DFT results

## Ca2Pd3Sn2 [C2/m]
r²SCAN results
permittivity at 633 nm (ε1): -5.0
permittivity at 633 nm (ε2): 13

## TiNb2V [P4/mmm]
r²SCAN results
permittivity at 633 nm (ε1): 0.79
permittivity at 633 nm (ε2): 18

## Ag6Au2Sb [Immm]
r²SCAN results
permittivity at 633 nm (ε1): -18
permittivity at 633 nm (ε2): 14

## tetragonal WPd₁₂Zn₃ intermetallic [#123]
r²SCAN results
permittivity at 633 nm (ε1): -13
permittivity at 633 nm (ε2): 24

## La2Mg3Pd2Al [Cm]
r²SCAN results
permittivity at 633 nm (ε1): -5.5
permittivity at 633 nm (ε2): 23

## cubic TaFe₄Al intermetallic [#216]
r²SCAN results
permittivity at 633 nm (ε1): -0.63
permittivity at 633 nm (ε2): 23

## Ca2YRh9 [R-3m]
r²SCAN results
permittivity at 633 nm (ε1): -13
permittivity at 633 nm (ε2): 27

## rhombohedral titanium cobalt silicide Ti₂Co₃Si₂ [#160]
r²SCAN results
permittivity at 633 nm (ε1): 20
permittivity at 633 nm (ε2): 19

## monoclinic lanthanum zinc germanide La₃Zn₄Ge₄ [#12]
r²SCAN results
permittivity at 633 nm (ε1): 7.0
permittivity at 633 nm (ε2): 20

## orthorhombic platinum rhodium antimonide Pt₂RhSb [#65]
r²SCAN results
permittivity at 633 nm (ε1): 13
permittivity at 633 nm (ε2): 36

## orthorhombic rhodium tin phosphide Rh₂SnP [#59]
r²SCAN results
permittivity at 633 nm (ε1): 2.6
permittivity at 633 nm (ε2): 18

## tetragonal La₂MgPd₄Al₃ intermetallic [#115]
r²SCAN results
permittivity at 633 nm (ε1): -8.8
permittivity at 633 nm (ε2): 12